DFT results

At the LDA level, monoclinic GaAgP2Se4S2 (C2) (remark: doubtful: it includes the strain energy of another functional's geometry) shows an energy of mixing from AgGaP2S6 and AgGaP2Se6 in the C2 structure of 3.149 meV/atom.